Calculations on an O atom (in C2F3O2; bonded to C, and to Si of the surface) of reacted CF3COOH (split into C2F3O2 (on Si) and H (on O)) on surface of dried amorphous SiO2, with exposed Si atoms under strain and 1.4 free OH per square nanometre (coverage 0.69 per nm²) with PBEsol ΔSCF on r2SCAN+rVV10 geometries (remark: not checked against measurements; one small patch, and a learned potential made the glass; the surface is metastable, as it has a lower form; other products may be lower) yield an EB(O 1s) − EB(O 1s, O bonded to C in CF3COOH gas) of 0.28 eV.
With PBE0-D3(BJ)/SMD//B3LYP-D4, we obtain for the aqueous cleavage of the Si-Si bond of Si(SiH3)2(OH)-SiH3 (a cluster model of silicon) by F⁻ with NH4⁺ (3 further explicit waters, etchant at 1 mol/L, its parts already together, associative path) (remark: this method missed its lab check) a largest free energy barrier at 25 °C measured from the reactants or any preceding minimum of 69.9 kJ/mol and a log10 of the per-bond transition state theory rate in s⁻¹ at 25 °C with 1 M preformed etchant complex of 0.5.
With r2SCAN+rVV10//rev-vdW-DF2, we obtain for Mo(C6H6)2 on the (110) surface of molybdenum precovered with 4.6 hydrogen atoms per nm² (1.75 nm² cell) (remark: the same calculation in rev-vdW-DF2 missed its lab check on clean surfaces) an adsorption energy E_ads (negative = bound) of -2.22 eV and an E_ads − E_ads(clean surface), positive if weaker of 0.06 eV.
With B3LYP-D4/C-PCM, we obtain for the first TS in the Si-Ge bond-breaking reaction of NH2O⁻(aq) with the SiGe model cluster Si(GeH3)(OH)2-GeH3 (3 further explicit waters, etchant at 1 mol/L, associative path; at this point: Si-O forms and H transfer) a Si–Ge(leaving group) distance of 2.392 angstrom, a magnitude of the imaginary vibrational frequency of 85 cm⁻¹, a forming Si–O bond distance of 2.474 angstrom and a forming bond–leaving group bond angle of 80 °.
With PBE0-D3(BJ)//ωB97X-D3(BJ), we obtain for the gas-phase dissociative ionization e⁻ + Ti(OtBu)3 → Ti(OtBu)2⁺ + OtBu + 2 e⁻ (remark: not checked against measurements) a thermochemical threshold at 0 K of 10.67 eV.
Calculations on MoCl5 adsorbed on a full inhibitor layer of aniline (bound by aniline → aniline*; 1.8 per nm²), less one molecule per cell, on bare Pt(111) surface (1.67 nm² cell) with r2SCAN+rVV10 (remark: not checked against measurements) yield an adsorption energy for molecular (undissociated) adsorption, negative if favourable of -3.80 eV.
With r2SCAN+rVV10//rev-vdW-DF2, we obtain for the reaction HCO* → CH* + O* on Al/Rh-terminated RhAl(110) (remark: the same calculation in rev-vdW-DF2 missed its lab check) an Ea from the adsorbed reactant of 1.14 eV.
Calculations on dissociative electron ionisation of isolated Mo(C6H6)(CO) (products: Mo(CO), C6H6⁺, 2 e⁻) with ωB97M-V//ωB97X-D3(BJ) (remark: not checked against measurements; the double hybrid and the other functionals disagree) yield a thermochemical threshold at 0 K of 11.78 eV.
Calculations on the aqueous conversion of [In(H3SiO4)2(H2O)4]⁺ (octahedral, singlet, ligand bound by 2 O, protonated at O ×6) to [In(H3SiO4)2(H2O)5]⁺ (pentagonal bipyramidal, singlet, ligand bound by 2 O, protonated at O ×6) (balanced by liquid water; ligand, in any protonation state: silicate) with ωB97M-V/SMD//B3LYP-D4 with 12 explicit outer waters and a learned potential's vibrations (remark: not checked against measurements; unsure by about 10 kJ/mol) yield a standard ΔG at 25 °C of 31.0 kJ/mol.
Calculations on a Zn atom (bonded to 5 O; to 4 O without the defect; 2.45 Å from the defect) at interstitial H (charge -1; as a hydroxyl; nearest metals Zn at 2.3 Å, Zn at 2.4 Å, Ga at 2.6 Å, Ga at 2.6 Å and Ga at 2.9 Å) in amorphous ternary oxide containing gallium and zinc in a mole ratio of 1 to 2 with r2SCAN meta-GGA (remark: not checked against measurements; a learned potential made the glass; metals trap two of the electrons, and in HSE06 such forms are almost never as stable as charge +1; without the cell's charged background, about 0.2 eV higher per unit of positive charge; with the core hole its sign may differ) yield an initial-state chemical shift of the Zn 1s binding energy from its mean in the defect-free film of -0.20 eV and an initial-state Zn 1s core-level shift (CLS) from the same atom's binding energy in the pristine structure of -0.47 eV.
With RPBE//r2SCAN+rVV10, we obtain for hydroxylated monoclinic ZrO2 (-111) surface with 4.5 bridging OH/nm², after uptake of 6.0 HCl/nm² (1.33 nm² cell) (remark: a rebuilt layer, which a real surface needn't reach) a shift of the vacuum level from the unmodified surface, relative to the potential deep in the slab of 1.65 eV.
With PBEsol on r2SCAN+rVV10 geometries, we obtain for a free-standing (001) film of 10 cation layers cut from rutile (P42/mnm) TiO2 (2×2 cell, with 12 H2O taken up on each face per 84 Å² cell) (remark: the same calculation in r2SCAN+rVV10 missed its lab check) an E_surf (mean of both faces, relative to the crystal and free H2O at 0 K) of -0.93 J/m² and an adsorption energy per H2O relative to the bare film (negative if favorable) of -0.980 eV.
Calculations on SiH2I2 adsorbed on Cl-terminated Ge(100)-(2×1) with one Cl per dimer atom (coverage 0.78 per nm², reacted: split into SiH2ClI (with Cl from the surface, unbound) and I (on Ge), 1 I-Si bond opened) with HSE06-D3//r2SCAN+rVV10 (remark: not checked against measurements; other products may be lower) yield a reactive adsorption energy relative to the gas-phase molecule (negative = exothermic) of -0.92 eV.
With transition-state theory on rev-vdW-DF2//r2SCAN+rVV10, we obtain for the reaction N-H* + MoO2Cl2 → N-MoO2Cl* + HCl (first ligand exchange) on TiN(111), with a full layer of NH in the places of the next N (0.93 nm² cell) (remark: r2SCAN+rVV10 missed its lab check on barriers; a lower path may exist; other bonds change too; the path was followed in a higher electronic state) a base-10 logarithm of the rate constant (s⁻¹) at 400 °C, with the adsorbed state as the initial state of 3.8.
With RPBE on rescaled r2SCAN geometries, we obtain for the bound Cl–vacancy pair, with the vacancy on the Al site, in scandium trialuminide in Pm-3m (Cl next to 8 Al and 4 Sc, including the vacancy's formation, Cl taken from HCl with release of H2, removed Al referred to the pure element) (remark: not checked against measurements) a solution energy E_sol excluding zero-point energy of 2.47 eV and a heat of solution with the ZPE correction calculated in r2SCAN of 2.44 eV.
Calculations on the gallium–boron complex (GaSi–BSi) in elemental silicon-I (in its lowest form at each charge) with DD-r2SCAN (remark: the pair may not be bound) yield a minimum principal component of the elastic dipole tensor, charge state -2, Fermi level at the valence band maximum (positive for expansion) of -9.2 eV, an intermediate principal component of the defect elastic dipole in charge state -2, Fermi energy at the valence-band maximum, positive for a defect that expands the host of -9.2 eV and a P_max(q = -2, EF = E_VBM), largest eigenvalue of the elastic dipole tensor (positive = expansion) of -8.6 eV.